First-principles data

## tetragonal ordered Mo0.5W0.5O3 [P4mm]
PBE0 results
remark: doubtful: it includes the strain energy of another functional's geometry
mixing enthalpy with respect to P4/nmm WO3 and P4/nmm MoO3: 3.104 meV/atom